WFe<sub>4</sub>Pt<sub>5</sub> (P4/mmm, No. 123) was studied in r2SCAN, where its electrons per atom (filled shells, W 5d) equals 4.9, its band centre from the Fermi level (filled shells, W 5d) equals -3.37 eV, its electrons per atom (filled shells, Fe 3d) equals 6.5, its band centre from the Fermi level (filled shells, Fe 3d) equals -3.30 eV, its electrons per atom (filled shells, Pt 5d) equals 9.0 and its band centre from the Fermi level (filled shells, Pt 5d) equals -4.01 eV.

CsLiSrI4 (P21/m) was studied in r2SCAN+rVV10, where its energy above hull equals 21 meV/atom, its cohesive energy equals 3.18 eV/atom, its density equals 4.22 g/cm³ and its formation energy with spin-orbit coupling equals -1.717 eV/atom.